Calculated properties

HISS + one-dimensional multiphonon theory with HSE06 coupling predicts that a pair made of an arsenic-for-nitrogen substitution and interstitial nitrogen in wurtzite gallium mononitride in P6$_{3}$mc, hexagonal (total spin moment of 1 μB in the +2 charge state and 0 μB in the +1 charge state) (remark: it has rearranged away from the named sites; one charge is never the lowest (negative U); the pair isn't bound at some charges; from an extrapolated curve; such values missed their lab check badly, and real capture can be far faster) has a direct multiphonon hole capture cross-section at 300 K, charge state +1 of 1.3e-20 cm². HISS + one-dimensional multiphonon theory with HSE06 coupling gives a rhenium-for-tin substitution in rutile tin(IV) oxide (total spin moment of 1 μB in the +2 charge state and 2 μB in the +1 charge state) (remark: other routes probably dominate; such values missed their lab check badly, and real capture can be far faster) an electron trapping cross-section at 300 K, direct multiphonon mechanism, trap charge +2 before capture of 6.9e-22 cm². HISS + one-dimensional multiphonon theory with HSE06 coupling predicts that Hf on In's site next to a vacancy of Ga in InGaZnO4 in P2/m (with its cations ordered, on the In site with 6 O neighbours at a mean 2.19 Å, net spin 1 μB at charge -1 and 0 μB at charge -2) (remark: depends on where the coupling is taken; such values missed their lab check badly, and real capture can be far faster) has an electron trapping cross-section at 300 K, direct multiphonon mechanism, trap charge -1 before capture of 9e-18 cm². HISS + one-dimensional multiphonon theory with HSE06 coupling gives a gold-for-titanium substitution in tetragonal strontium titanium trioxide (total spin moment of 0 μB in the +1 charge state and 1 μB in the 0 charge state) (remark: one charge is never the lowest (negative U); the carrier changes its orbital on the way; depends on the cell's size; may include a distortion of the host itself; from an extrapolated curve; other routes probably dominate; such values missed their lab check badly, and real capture can be far faster) an electron trapping cross-section at 300 K, direct multiphonon mechanism, trap charge +1 before capture of 1.6e-16 cm². HSE06 + one-dimensional multiphonon theory predicts that a chromium-for-titanium substitution in anatase (titanium(IV) oxide) (total spin moment of 2 μB in the +2 charge state and 1 μB in the +1 charge state) (remark: the same atoms are lower as another defect; the spin is unsure; the host also self-traps holes; from an extrapolated curve; such values missed their lab check badly, and real capture can be far faster) has a direct multiphonon hole capture cross-section at 300 K, charge state +1 of 3.8e-16 cm², a direct multiphonon hole capture cross-section at 150 K, charge state +1 of 2.1e-16 cm², a direct multiphonon hole capture cross-section at 450 K, charge state +1 of 5.1e-16 cm², a direct multiphonon hole capture coefficient at 300 K for the defect in charge state +1 of 3.6e-09 cm³/s and an apparent activation energy E$_{σ}$ for hole capture at charge +1, from the cross-section near 300 K of 0.02 eV. HISS + one-dimensional multiphonon theory with HSE06 coupling predicts that a pair made of an arsenic-for-silicon substitution and a vanadium-for-silicon substitution in 4H-carborundum (at the h site of Si and the k site of Si, spin moment 1 μB in charge state +1 and 2 μB in charge state 0) (remark: from an extrapolated curve; other routes probably dominate; such values missed their lab check badly, and real capture can be far faster) has a direct multiphonon hole capture cross-section at 300 K, charge state 0 of 2.3e-20 cm². r2SCAN + one-dimensional multiphonon theory with HSE06 coupling gives a silicon-for-lanthanum substitution in A-type lanthanum sesquioxide (N↑ − N↓ equivalent to 1 μB at q = 0 and 0 μB at q = -1, higher-lying local minimum at q = 0) (remark: one charge is never the lowest (negative U); depends on where the coupling is taken; such values missed their lab check badly, and real capture can be far faster) an electron trapping cross-section at 300 K, direct multiphonon mechanism, trap charge 0 before capture of 7.5e-16 cm². HISS + one-dimensional multiphonon theory with HSE06 coupling predicts that a pair made of a tin-for-indium substitution and a vacant indium site in bixbyite diindium trioxide (In sites: CN = 6 to O, d$_{avg}$ = 2.18 Å, and CN = 6 to O, d$_{avg}$ = 2.19 Å, M = 2 μB (q = +2), 1 μB (q = +1)) (remark: the host also self-traps holes; the repulsion is overstated; such values missed their lab check badly, and real capture can be far faster) has a direct multiphonon hole capture cross-section at 300 K, charge state +1 of 3.5e-20 cm². DD-r2SCAN + one-dimensional multiphonon theory with HSE06 coupling predicts that a pair made of a sulfur-for-oxygen substitution and a vacant oxygen site in beta-gallium sesquioxide in C2/m, monoclinic (O sites: CN = 3 to Ga, d$_{avg}$ = 1.91 Å, and CN = 4 to Ga, d$_{avg}$ = 2.01 Å, M = 1 μB (q = +3), 0 μB (q = +2)) (remark: one charge is never the lowest (negative U); the same atoms are lower as another defect; the pair isn't bound at some charges; the host also self-traps holes; the repulsion is overstated; such values missed their lab check badly, and real capture can be far faster) has a direct multiphonon hole capture cross-section at 300 K, charge state +2 of 4.5e-24 cm². HISS + one-dimensional multiphonon theory with HSE06 coupling gives interstitial C in monoclinic ZrO2 in P21/c (net spin 0 μB at charge +4 and 1 μB at charge +3, in a metastable form at charge +4) (remark: one charge is never the lowest (negative U); the host also self-traps holes; the repulsion is overstated; depends on where the coupling is taken; such values missed their lab check badly, and real capture can be far faster) a direct multiphonon hole capture cross-section at 300 K, charge state +3 of 7.2e-22 cm². HISS + one-dimensional multiphonon theory with HSE06 coupling gives a vacancy of Si next to interstitial H in β-Si3N4 in P63/m (net spin 0 μB at charge -1 and 1 μB at charge -2, in a metastable form at charge -2) (remark: a lower electronic state was found; one charge is never the lowest (negative U); one vibration describes it poorly; near or past the s-wave limit, so it only shows fast capture; such values missed their lab check badly, and real capture can be far faster) a direct multiphonon hole capture cross-section at 300 K, charge state -2 of 3e-13 cm². HISS + one-dimensional multiphonon theory with HSE06 coupling predicts that a tungsten-for-hafnium substitution in orthorhombic hafnium(IV) oxide (HfO$_{2}$) in Pca2$_{1}$, orthorhombic (total spin moment of 2 μB in the -2 charge state and 1 μB in the -3 charge state) (remark: one charge is never the lowest (negative U); depends on where the coupling is taken; such values missed their lab check badly, and real capture can be far faster) has an electron trapping cross-section at 300 K, direct multiphonon mechanism, trap charge -2 before capture of 1.5e-18 cm². r2SCAN + one-dimensional multiphonon theory with HSE06 coupling predicts that a cadmium-for-germanium substitution in rutile germanium(IV) oxide (total spin moment of 1 μB in the -1 charge state and 0 μB in the -2 charge state) (remark: other routes probably dominate; such values missed their lab check badly, and real capture can be far faster) has an electron trapping cross-section at 300 K, direct multiphonon mechanism, trap charge -1 before capture of 1.2e-24 cm². r2SCAN + one-dimensional multiphonon theory with HSE06 coupling predicts that a pair made of a carbon-for-oxygen substitution and a vacant oxygen site in low quartz (silicon(IV) oxide) (total spin moment of 1 μB in the +1 charge state and 2 μB in the 0 charge state) (remark: the spin is unsure; a lower electronic state was found; the carrier changes its orbital on the way; one vibration describes it poorly; such values missed their lab check badly, and real capture can be far faster) has a direct multiphonon hole capture cross-section at 300 K, charge state 0 of 3.7e-18 cm². r2SCAN + one-dimensional multiphonon theory with HSE06 coupling predicts that a pair made of a vacant oxygen site and a vacant zinc site in wurtzite zinc monoxide in P6$_{3}$mc, hexagonal (total spin moment of 1 μB in the +1 charge state and 0 μB in the 0 charge state) (remark: one charge would lose its carrier to a band; other routes probably dominate; such values missed their lab check badly, and real capture can be far faster) has an electron trapping cross-section at 300 K, direct multiphonon mechanism, trap charge +1 before capture of 4.5e-22 cm². HISS + one-dimensional multiphonon theory with HSE06 coupling predicts that an osmium-for-gallium substitution in zinc-blende gallium monophosphide in F$\bar{4}$3m, cubic (total spin moment of 1 μB in the 0 charge state and 2 μB in the -1 charge state) (remark: the spin is unsure; from an extrapolated curve; other routes probably dominate; such values missed their lab check badly, and real capture can be far faster) has an electron trapping cross-section at 300 K, direct multiphonon mechanism, trap charge 0 before capture of 1.4e-22 cm². HISS + one-dimensional multiphonon theory with HSE06 coupling gives interstitial arsenic in zinc-blende gallium monoarsenide (N↑ − N↓ equivalent to 0 μB at q = +1 and 1 μB at q = 0, higher-lying local minimum at q = +1) (remark: such values missed their lab check badly, and real capture can be far faster) a direct multiphonon hole capture cross-section at 300 K, charge state 0 of 1.4e-17 cm². HSE06 + one-dimensional multiphonon theory gives a pair made of a substitutional gold dopant and a substitutional boron dopant in diamond cubic elemental silicon (total spin moment of 2 μB in the 0 charge state and 3 μB in the -1 charge state) (remark: the spin is unsure; the pair isn't bound at some charges; other routes probably dominate; such values missed their lab check badly, and real capture can be far faster) an electron trapping cross-section at 300 K, direct multiphonon mechanism, trap charge 0 before capture of 4.8e-24 cm², an electron trapping cross-section at 450 K, direct multiphonon mechanism, trap charge 0 before capture of 1.7e-22 cm², an electron trapping coefficient at 300 K via direct multiphonon emission, trap charge state 0 prior to capture of 1e-16 cm³/s and an activation energy of the electron capture cross-section near 300 K, charge state 0 of 0.23 eV. r2SCAN + one-dimensional multiphonon theory with HSE06 coupling predicts that a pair made of a gallium-for-hafnium substitution and a vacant oxygen site in hafnium zirconate (HfZrO$_{4}$) in Pc, monoclinic (2Hf+1Zr-coordinated O site (mean 2.11 Å), net spin polarization 0 μB in the +1 charge state and 1 μB in the 0 charge state, +1 state taken in its metastable configuration) (remark: one charge is never the lowest (negative U); from an extrapolated curve; near or past the s-wave limit, so it only shows fast capture; such values missed their lab check badly, and real capture can be far faster) has an electron trapping cross-section at 300 K, direct multiphonon mechanism, trap charge +1 before capture of 4e-14 cm². r2SCAN + one-dimensional multiphonon theory with HSE06 coupling predicts that a gold-for-aluminum substitution in wurtzite aluminium nitride (total spin moment of 3 μB in the +1 charge state and 2 μB in the 0 charge state) (remark: other routes probably dominate; depends on where the coupling is taken; such values missed their lab check badly, and real capture can be far faster) has a direct multiphonon hole capture cross-section at 300 K, charge state 0 of 2.8e-17 cm². r2SCAN + one-dimensional multiphonon theory with HSE06 coupling gives a nickel-for-magnesium substitution in B1 magnesium monoxide (total spin moment of 2 μB in the 0 charge state and 1 μB in the -1 charge state) (remark: the carrier changes its orbital on the way; from an extrapolated curve; such values missed their lab check badly, and real capture can be far faster) an electron trapping cross-section at 300 K, direct multiphonon mechanism, trap charge 0 before capture of 9.9e-17 cm². r2SCAN + one-dimensional multiphonon theory with HSE06 coupling predicts that a nickel-for-indium substitution in zinc-blende indium monophosphide (total spin moment of 3 μB in the 0 charge state and 2 μB in the -1 charge state) (remark: from an extrapolated curve; other routes probably dominate; such values missed their lab check badly, and real capture can be far faster) has an electron trapping cross-section at 300 K, direct multiphonon mechanism, trap charge 0 before capture of 4.3e-21 cm². r2SCAN + one-dimensional multiphonon theory with HSE06 coupling gives a vacancy of O in α-SnO in P4/nmm (net spin 0 μB at charge +2 and 1 μB at charge +1) (remark: one charge is never the lowest (negative U); the carrier changes its orbital on the way; such values missed their lab check badly, and real capture can be far faster) a direct multiphonon hole capture cross-section at 300 K, charge state +1 of 5.1e-17 cm². r2SCAN + one-dimensional multiphonon theory with HSE06 coupling predicts that a molybdenum-for-cadmium substitution in sphalerite-type cadmium(II) telluride (total spin moment of 2 μB in the +2 charge state and 3 μB in the +1 charge state) (remark: from an extrapolated curve; other routes probably dominate; such values missed their lab check badly, and real capture can be far faster) has an electron trapping cross-section at 300 K, direct multiphonon mechanism, trap charge +2 before capture of 5e-19 cm².